Computed values

1. TaW4TiN6 in P-6m2, no. 187: GGA-PBEsol near-Fermi-level density of states (DOS, window half-width ≈ 0.4 eV) 0.408 states/eV per atom